DFT results

When P diffusion along the Rh(111)/O-terminated α-quartz SiO2(0001) coincidence interface (commensurate 13:4 interface supercell, rotated 13.9°, SiO2 strained -1.5%/-1.5%) is calculated with PBEsol (remark: the same calculation in r2SCAN missed its lab check; an idealized interface; metastable, as the host can rebuild around the defect), the P interstitial(cy) energy relative to the P ground-state configuration there is 0.00 eV.